At the DFT-r2SCAN level, the (201) surface plane of Pd2Au5 in C2/c, no. 15 shows an electron work function of 5.25 eV.
According to DFT-r2SCAN, KAuF4 in I4/mcm has a ΔEf of -1.97 eV per atom.
At the the RPA on a reaction (on r2SCAN's orbitals) level, SrGa2Se4 in Cccm, no. 66 shows a RPA reaction energy for release of solid Se of 1.16 eV per Se atom.
According to HSEsol, BiInTe2 in R-3m, no. 166 (remark: without spin-orbit coupling) has a computed band gap Eg of 0.00 eV.
According to r2SCAN+U, GaVO3 in P6_3/mmc, no. 194 has a crystallographic density Dx of 5.40 g/cm³ and a formation energy with respect to competing phases of 63 meV atom⁻¹.
According to r2SCAN with spin-orbit coupling, CoGa3 in P4_2/mnm, no. 136 (temperature: 300, doping: 20) has an electron m*_cond at n = 10²⁰ cm⁻³ and 300 K of 0.44 m_0 and a conductivity effective mass at a hole concentration of 10²⁰ cm⁻³ and 300 K of 0.49 m_0.
At the DFT-r2SCAN level, ErPtSi in Pnma, no. 62 (remark: 4f moments left out) shows a net spin moment of 0.00 μB per atom.
At the DFT-r2SCAN level, Zr3GeO8 in I-42m, no. 121 shows a bulk modulus K of 218 GPa.
At the r2SCAN, harmonic level, C15 ZrZn2 shows a softest optical mode frequency at the Γ point (r2SCAN, negative for an unstable mode) of 116 cm⁻¹, a highest zone-centre mode frequency from r²SCAN, neglecting LO–TO splitting of 264 cm⁻¹, a lowest r2SCAN vibrational frequency among modes that double the unit cell (negative for an imaginary mode) of 102 cm⁻¹, a phonon ω_min (r2SCAN, negative if imaginary, else 0) of 0 cm⁻¹, a max. phonon freq. (r2SCAN) of 264 cm⁻¹ and a r2SCAN phonon frequency averaged over all modes of 150 cm⁻¹.
According to DFT-r2SCAN, the (110) surface plane of L10 TiGa in P4/mmm, no. 123 has an electron work function of 4.09 eV.
According to DFT-HSE06, Na2Pb3S4 in C2/m, no. 12 has a computed Eg^dir of 2.13 eV and a computed band gap in the presence of spin-orbit coupling of 1.77 eV.
According to r2SCAN+U+rVV10, Fe9O10 in P-1, no. 2 has an atomic volume of 10.3 Å^3/atom.
According to DFT-r2SCAN, AgPtO2 in P2/m, no. 10 has a net spin moment of 0.00 μB per atom.
At the the RPA on a second structure type (on r2SCAN's orbitals) level, half-Heusler YPdBi in F-43m, no. 216 shows a RPA relative energy of the ZrBeSi-type structure of 191 meV atom⁻¹ and an absolute value of ΔE_RPA relative to the ZrBeSi structure type of 191 meV atom⁻¹.
At the DFT-HSE06 level, KGeH2 in P1 shows a computed band gap Eg of 2.57 eV.
At the G0W0 with the Bethe-Salpeter equation (from r2SCAN) level, Cs2Mo3O10 in C2/c, no. 15 shows a computed Eg^opt (G0W0+BSE) of 3.59 eV, a lowest direct exciton energy (G0W0+BSE) of 3.67 eV and a computed Eb of the optical-gap exciton of 2.33 eV.
At the DFT-r2SCAN level, VCo in Pm-3m, no. 221 shows a bulk modulus K of 211 GPa.
At the DFT-r2SCAN level, the (110) surface plane of Li3RhAl4 in Im-3m, no. 229 shows an electron work function of 3.77 eV.
At the DFT-r2SCAN level, the (2-1-13) surface of MnTi3Se6 in R-3 shows a surface formation energy of 0.38 J/m^2.
According to r2SCAN+rVV10, PdSe in P4_2/m, no. 84 has a modulus of rigidity (G) of 24 GPa and a Young's modulus E of 67 GPa.
At the DFT-r2SCAN level, the (001) surface plane of TiPdSi in Pnma, no. 62 shows an electron work function of 4.25 eV.
According to DFT-r2SCAN, the (100) surface plane of Cs2SiP2 in Ibam, no. 72 has a surface formation energy of 0.16 J/m^2.
According to DFT-r2SCAN, Sc2Ni in Fd-3m has a net spin moment of 0.00 μB per atom.
According to r2SCAN+rVV10, Cd4TeSe3 in P-43m, no. 215 has a net spin moment of 0.00 μB per atom.